{"compound": "indium gallium oxide (amorphous, 3 In per 1 Ga)", "system": "O atom (bonded to 2 In and 1 Ga; 3.64 Å from the defect) at interstitial H (charge +1; as a hydroxyl; nearest metals In at 2.4 Å, In at 2.6 Å, Ga at 2.8 Å, In at 2.8 Å and In at 3.0 Å)", "method": "LAK on r2SCAN geometries", "remark": "such values missed their lab check; a learned potential made the glass; includes a lasting rearrangement of the glass", "¹⁷O quadrupolar coupling constant C_Q [MHz]": 4.90}
{"compound": "amorphous 2:1:3 indium-gallium-zinc oxide", "system": "O atom (neighbours Zn at 1.91 Å (which has 4 O), Ga at 1.91 Å (4 O), Zn at 1.96 Å (4 O), In at 2.26 Å (6 O); 2.78 Å from the defect) at an O vacancy (charge 0; the missing O was bonded to 2 In and 1 Zn; nearest metals In at 2.0 Å, Zn at 2.3 Å, In at 2.6 Å, Zn at 2.6 Å and In at 3.0 Å)", "method": "HSE06 on r2SCAN geometries", "remark": "such values missed their lab check; a learned potential made the glass; it may ionize in a larger cell", "¹⁷O quadrupolar coupling constant C_Q [MHz]": -2.23, "quadrupolar asymmetry parameter η_Q": 0.54}
{"compound": "indium zinc oxide (amorphous, 5 In per 1 Zn)", "system": "O atom (bonded to 3 In; 3.42 Å from the defect) at interstitial H (charge -1; as a hydroxyl; nearest metals In at 2.6 Å, In at 2.6 Å, In at 2.7 Å, Zn at 2.9 Å and In at 2.9 Å)", "method": "HSE06 on r2SCAN geometries", "remark": "such values missed their lab check; a learned potential made the glass; it may ionize in a larger cell; metals trap two of the electrons, and in HSE06 such forms are almost never as stable as charge +1; includes a lasting rearrangement of the glass", "¹⁷O quadrupolar coupling constant C_Q [MHz]": 3.97}
{"compound": "indium gallium oxide (amorphous, 1 In per 1 Ga)", "system": "O atom (bonded to 3 In at 2.10 to 2.14 Å), sample 7, generated by quenching, no defect introduced", "method": "HSE06 on r2SCAN geometries", "remark": "such values missed their lab check; a learned potential made the glass", "¹⁷O quadrupolar coupling constant C_Q [MHz]": 5.56}
{"compound": "gallium zinc oxide (amorphous, 1 Ga per 1 Zn)", "system": "O atom (bonded to 2 Ga and 1 Zn; 2.68 Å from the defect) at an O vacancy holding one H (charge +1; as H on metal; the missing O was bonded to 2 Ga and 2 Zn; nearest metals Ga at 1.8 Å, Ga at 2.1 Å, Zn at 2.4 Å, Zn at 2.4 Å and Zn at 3.5 Å)", "method": "HSE06 on r2SCAN geometries", "remark": "such values missed their lab check; a learned potential made the glass", "¹⁷O quadrupolar coupling constant C_Q [MHz]": 5.22}
{"compound": "amorphous 2:1:2 indium-gallium-zinc oxide", "system": "O atom (bonded to 3 In and 1 Zn; to 2 In and 2 Zn without the defect; 1.90 Å from the defect) at an O vacancy (charge +2; the missing O was bonded to 2 In and 1 Zn; nearest metals In at 1.7 Å, In at 2.4 Å, Zn at 2.8 Å, Ga at 3.1 Å and Zn at 3.5 Å)", "method": "r2SCAN", "remark": "such values missed their lab check; a learned potential made the glass; the sign means little, as η is near 1", "¹⁷O quadrupolar coupling constant C_Q [MHz]": -3.84, "quadrupolar asymmetry parameter η_Q": 0.90}
{"compound": "amorphous 2:3:1 indium-gallium-zinc oxide", "system": "O atom (bonded to 1 In, 1 Ga and 1 Zn; 2.69 Å from the defect) at interstitial H (charge -1; as a hydroxyl; nearest metals Zn at 2.4 Å, In at 2.5 Å, In at 2.5 Å, Ga at 2.7 Å and Ga at 2.7 Å)", "method": "r2SCAN", "remark": "such values missed their lab check; a learned potential made the glass; metals trap two of the electrons, and in HSE06 such forms are almost never as stable as charge +1", "¹⁷O quadrupolar coupling constant C_Q [MHz]": 3.40, "quadrupolar asymmetry parameter η_Q": 0.73}
{"compound": "amorphous 3:1:1 indium-gallium-zinc oxide", "system": "O atom (bonded to 3 In and 1 Zn; 2.80 Å from the defect) at an O vacancy holding one H (charge -1; as H on metal; the missing O was bonded to 3 In and 1 Ga; nearest metals Ga at 1.6 Å, In at 1.8 Å, In at 2.3 Å, In at 2.7 Å and In at 3.4 Å)", "method": "LAK on r2SCAN geometries", "remark": "such values missed their lab check; a learned potential made the glass; metals trap two of the electrons, and in HSE06 such forms are almost never as stable as charge +1", "¹⁷O quadrupolar coupling constant C_Q [MHz]": 2.15}
{"compound": "amorphous In-Zn oxide (In:Zn = 2:1)", "system": "O atom (bonded to 4 In; 3.53 Å from the defect) (the lower in coupling of 2 such) at interstitial H (charge +1; as a hydroxyl; nearest metals In at 2.6 Å, In at 2.7 Å, In at 2.8 Å, In at 2.9 Å and In at 3.0 Å)", "method": "LAK on r2SCAN geometries", "remark": "such values missed their lab check; a learned potential made the glass", "¹⁷O quadrupolar coupling constant C_Q [MHz]": 1.10}
{"compound": "indium gallium oxide (amorphous, 1 In per 2 Ga)", "system": "O atom (neighbours Ga at 1.84 Å (which has 5 O), Ga at 1.94 Å (5 O), Ga at 2.16 Å (4 O); 2.45 Å from the defect) at an O vacancy holding two H (charge 0; as two H on metals; the missing O was bonded to 3 Ga; nearest metals Ga at 1.9 Å, Ga at 2.3 Å, Ga at 2.7 Å, Ga at 3.0 Å and Ga at 3.3 Å)", "method": "r2SCAN", "remark": "such values missed their lab check; a learned potential made the glass; includes a lasting rearrangement of the glass", "¹⁷O quadrupolar coupling constant C_Q [MHz]": 4.72, "quadrupolar asymmetry parameter η_Q": 0.44}
{"compound": "indium gallium oxide (amorphous, 1 In per 5 Ga)", "system": "O atom (bonded to 3 Ga; 2.85 Å from the defect) at interstitial H (charge -1; as a hydroxyl; nearest metals Ga at 2.2 Å, Ga at 2.4 Å, In at 2.7 Å, In at 3.0 Å and Ga at 3.2 Å)", "method": "LAK on r2SCAN geometries", "remark": "such values missed their lab check; a learned potential made the glass; metals trap two of the electrons, and in HSE06 such forms are almost never as stable as charge +1; includes a lasting rearrangement of the glass", "¹⁷O quadrupolar coupling constant C_Q [MHz]": 4.45}
{"compound": "gallium zinc oxide (amorphous, 1 Ga per 5 Zn)", "system": "O atom (bonded to 4 Zn at 1.86 to 2.06 Å), sample 4, generated by quenching, no defect introduced", "method": "r2SCAN", "remark": "such values missed their lab check; a learned potential made the glass", "¹⁷O quadrupolar coupling constant C_Q [MHz]": 2.12, "quadrupolar asymmetry parameter η_Q": 0.61}
{"compound": "amorphous 2:1:1 indium-gallium-zinc oxide", "system": "O atom (bonded to 4 In; 2.79 Å from the defect) at an O vacancy with one H 2.6 Å away (charge -1; as H on metal; the missing O was bonded to 2 In and 2 Zn; the metals nearest to the vacant site are Zn at 1.6 Å, In at 1.9 Å, In at 2.1 Å, Zn at 2.5 Å and Zn at 3.5 Å)", "method": "LAK on r2SCAN geometries", "remark": "such values missed their lab check; a learned potential made the glass; metals trap two of the electrons, and in HSE06 such forms are almost never as stable as charge +1", "¹⁷O quadrupolar coupling constant C_Q [MHz]": 2.19}
{"compound": "indium zinc oxide (amorphous, 1 In per 1 Zn)", "system": "O atom (bonded to 1 In and 3 Zn; to 2 In and 2 Zn without the defect; 2.40 Å from the defect) at an O vacancy holding one H (charge +1; as H on metal; the missing O was bonded to 2 In and 2 Zn; nearest metals Zn at 1.9 Å, In at 2.1 Å, In at 2.2 Å, Zn at 2.3 Å and Zn at 3.0 Å)", "method": "r2SCAN", "remark": "such values missed their lab check; a learned potential made the glass", "¹⁷O quadrupolar coupling constant C_Q [MHz]": -2.59, "quadrupolar asymmetry parameter η_Q": 0.12}
{"compound": "gallium zinc oxide (amorphous, 5 Ga per 1 Zn)", "system": "O atom (bonded to 3 Ga; 3.58 Å from the defect) at an O vacancy (charge +2; the missing O was bonded to 3 Ga; nearest metals Ga at 2.0 Å, Ga at 2.2 Å, Ga at 2.2 Å, Ga at 3.1 Å and Ga at 3.6 Å)", "method": "r2SCAN", "remark": "such values missed their lab check; a learned potential made the glass; the sign means little, as η is near 1", "¹⁷O quadrupolar coupling constant C_Q [MHz]": -3.81, "quadrupolar asymmetry parameter η_Q": 0.92}
{"compound": "amorphous In-Ga-Zn oxide (In:Ga:Zn = 1:4:1)", "system": "O atom (bonded to 1 In and 2 Ga; 3.88 Å from the defect) at interstitial H (charge -1; as a hydroxyl; nearest metals Ga at 2.3 Å, Ga at 2.4 Å, Ga at 2.6 Å, Ga at 2.7 Å and Ga at 2.8 Å)", "method": "HSE06 on r2SCAN geometries", "remark": "such values missed their lab check; a learned potential made the glass; metals trap two of the electrons, and in HSE06 such forms are almost never as stable as charge +1; includes a lasting rearrangement of the glass", "¹⁷O quadrupolar coupling constant C_Q [MHz]": 5.00}
{"compound": "amorphous Ga-Zn oxide (Ga:Zn = 2:1)", "system": "O atom (bonded to 1 Ga and 2 Zn; 3.06 Å from the defect) at an O vacancy holding one H (charge -1; as H on metal; the missing O was bonded to 3 Ga; nearest metals Ga at 1.5 Å, Ga at 2.0 Å, Zn at 2.7 Å, Ga at 2.8 Å and Zn at 3.4 Å)", "method": "LAK on r2SCAN geometries", "remark": "such values missed their lab check; a learned potential made the glass; metals trap two of the electrons", "¹⁷O quadrupolar coupling constant C_Q [MHz]": 4.18}
{"compound": "amorphous In-Ga-Zn oxide (In:Ga:Zn = 5:1:3)", "system": "O atom (neighbours Ga at 1.85 Å (which has 4 O), Zn at 2.04 Å (4 O), In at 2.11 Å (5 O), Zn at 2.26 Å (4 O); 3.52 Å from the defect) at an O vacancy (charge +2; the missing O was bonded to 1 In, 1 Ga and 1 Zn; nearest metals Ga at 1.8 Å, Zn at 2.1 Å, In at 2.4 Å, Zn at 3.3 Å and In at 3.4 Å)", "method": "r2SCAN", "remark": "such values missed their lab check; a learned potential made the glass", "¹⁷O quadrupolar coupling constant C_Q [MHz]": -2.71, "quadrupolar asymmetry parameter η_Q": 0.80}
{"compound": "amorphous In-Ga-Zn oxide (In:Ga:Zn = 1:3:2)", "system": "O atom (bonded to 2 Ga and 1 Zn at 1.87 to 1.96 Å), defect-free, quenched sample 6", "method": "r2SCAN", "remark": "such values missed their lab check; a learned potential made the glass", "¹⁷O quadrupolar coupling constant C_Q [MHz]": 4.47, "quadrupolar asymmetry parameter η_Q": 0.63}
{"compound": "Ga2O3 (amorphous)", "system": "O atom (bonded to 3 Ga at 1.85 to 2.21 Å), sample 5, generated by quenching, no defect introduced", "method": "r2SCAN", "remark": "such values missed their lab check; a learned potential made the glass", "¹⁷O quadrupolar coupling constant C_Q [MHz]": 6.79, "quadrupolar asymmetry parameter η_Q": 0.09}
{"compound": "amorphous In-Ga-Zn oxide (In:Ga:Zn = 1:3:6)", "system": "O atom (bonded to 1 Ga and 3 Zn; 3.12 Å from the defect) at an O vacancy holding two H (charge +2; as one H on metal and a hydroxyl; the missing O was bonded to 4 Zn; nearest metals Zn at 1.8 Å, Zn at 2.1 Å, Zn at 2.7 Å, Zn at 2.9 Å and Ga at 3.5 Å)", "method": "LAK on r2SCAN geometries", "remark": "such values missed their lab check; a learned potential made the glass", "¹⁷O quadrupolar coupling constant C_Q [MHz]": 2.81}
{"compound": "amorphous In-Ga-Zn oxide (In:Ga:Zn = 5:1:6)", "system": "O atom (neighbours Zn at 1.85 Å (which has 3 O), Ga at 1.85 Å (4 O), Zn at 2.00 Å (4 O), Zn at 2.40 Å (4 O); 3.93 Å from the defect) at an O vacancy (charge +2; the missing O was bonded to 1 In and 3 Zn; nearest metals Zn at 2.2 Å, In at 2.3 Å, Zn at 2.3 Å, Zn at 2.9 Å and Zn at 3.7 Å)", "method": "r2SCAN", "remark": "such values missed their lab check; a learned potential made the glass; includes a lasting rearrangement of the glass", "¹⁷O quadrupolar coupling constant C_Q [MHz]": -3.22, "quadrupolar asymmetry parameter η_Q": 0.40}
{"compound": "amorphous In2O3", "system": "O atom (bonded to 3 In; 1.52 Å from the defect) at interstitial H (charge +1; as a hydroxyl; nearest metals In at 2.6 Å, In at 2.7 Å, In at 2.7 Å, In at 2.9 Å and In at 2.9 Å)", "method": "HSE06 on r2SCAN geometries", "remark": "such values missed their lab check; a learned potential made the glass", "¹⁷O quadrupolar coupling constant C_Q [MHz]": 3.30}
{"compound": "indium gallium oxide (amorphous, 2 In per 1 Ga)", "system": "O atom (bonded to 4 In at 2.12 to 2.39 Å), sample 3, generated by quenching, no defect introduced", "method": "r2SCAN", "remark": "such values missed their lab check; a learned potential made the glass", "¹⁷O quadrupolar coupling constant C_Q [MHz]": -3.25, "quadrupolar asymmetry parameter η_Q": 0.73}
{"compound": "amorphous 3:2:1 indium-gallium-zinc oxide", "system": "O atom (bonded to 4 In at 2.16 to 2.32 Å), sample 8, generated by quenching, no defect introduced", "method": "r2SCAN", "remark": "such values missed their lab check; a learned potential made the glass; the sign means little, as η is near 1", "¹⁷O quadrupolar coupling constant C_Q [MHz]": 2.90, "quadrupolar asymmetry parameter η_Q": 0.94}
{"compound": "gallium zinc oxide (amorphous, 1 Ga per 2 Zn)", "system": "O atom (neighbours Zn at 1.94 Å (which has 4 O), Ga at 1.95 Å (4 O), Zn at 1.99 Å (4 O), Zn at 2.06 Å (5 O); 3.65 Å from the defect) at interstitial H (charge -1; as H on metal; nearest metals Zn at 1.7 Å, Ga at 1.7 Å, Ga at 2.7 Å, Zn at 2.8 Å and Zn at 3.1 Å)", "method": "LAK on r2SCAN geometries", "remark": "such values missed their lab check; a learned potential made the glass; usually not the lowest form at this charge", "¹⁷O quadrupolar coupling constant C_Q [MHz]": 2.11, "quadrupolar asymmetry parameter η_Q": 0.57}
{"compound": "low-density amorphous InGaZnO4 (4.75 g/cm³)", "system": "O atom (bonded to 2 In and 1 Ga; 3.50 Å from the defect) at an O vacancy with one H 4.3 Å away (charge +1; as H on metal; the missing O was bonded to 2 In and 1 Ga; the metals nearest to the vacant site are Ga at 1.9 Å, In at 2.4 Å, In at 2.9 Å, Zn at 3.3 Å and Zn at 4.0 Å)", "method": "HSE06 on r2SCAN geometries", "remark": "such values missed their lab check; a learned potential made the glass", "¹⁷O quadrupolar coupling constant C_Q [MHz]": 5.31}
{"compound": "amorphous 1:2:1 indium-gallium-zinc oxide", "system": "O atom (bonded to 1 In, 1 Ga and 1 Zn; 2.92 Å from the defect) at an O vacancy holding one H (charge +1; as H on metal; the missing O was bonded to 1 In and 2 Ga; nearest metals Ga at 1.8 Å, In at 2.3 Å, Zn at 2.8 Å, Zn at 2.8 Å and Zn at 3.1 Å)", "method": "r2SCAN", "remark": "such values missed their lab check; a learned potential made the glass", "¹⁷O quadrupolar coupling constant C_Q [MHz]": 3.77, "quadrupolar asymmetry parameter η_Q": 0.70}
{"compound": "amorphous 10:1:1 indium-gallium-zinc oxide", "system": "O atom (bonded to 3 In and 1 Zn; 3.08 Å from the defect) at an O vacancy (charge 0; the missing O was bonded to 3 In; nearest metals In at 2.1 Å, In at 2.2 Å, In at 2.8 Å, In at 3.6 Å and In at 3.6 Å)", "method": "LAK on r2SCAN geometries", "remark": "such values missed their lab check; a learned potential made the glass; it may ionize in a larger cell; includes a lasting rearrangement of the glass", "¹⁷O quadrupolar coupling constant C_Q [MHz]": -2.59}
{"compound": "indium zinc oxide (amorphous, 1 In per 3 Zn)", "system": "O atom (bonded to 3 In and 1 Zn; 3.78 Å from the defect) at interstitial H (charge -1; as H on metal; nearest metals Zn at 1.6 Å, Zn at 1.7 Å, Zn at 2.7 Å, In at 2.9 Å and Zn at 3.2 Å)", "method": "LAK on r2SCAN geometries", "remark": "such values missed their lab check; a learned potential made the glass; usually not the lowest form at this charge; includes a lasting rearrangement of the glass", "¹⁷O quadrupolar coupling constant C_Q [MHz]": 2.13}
{"compound": "indium zinc oxide (amorphous, 1 In per 5 Zn)", "system": "O atom (bonded to 1 In and 4 Zn at 1.93 to 2.33 Å), sample 3, generated by quenching, no defect introduced", "method": "HSE06 on r2SCAN geometries", "remark": "such values missed their lab check; a learned potential made the glass", "¹⁷O quadrupolar coupling constant C_Q [MHz]": -1.56}
{"compound": "amorphous 3:1:2 indium-gallium-zinc oxide", "system": "O atom (bonded to 4 In; 2.63 Å from the defect) at an O vacancy (charge 0; the missing O was bonded to 3 In and 1 Ga; nearest metals In at 1.9 Å, In at 2.1 Å, In at 2.3 Å, Ga at 2.9 Å and Zn at 3.3 Å)", "method": "LAK on r2SCAN geometries", "remark": "such values missed their lab check; a learned potential made the glass", "¹⁷O quadrupolar coupling constant C_Q [MHz]": 4.36}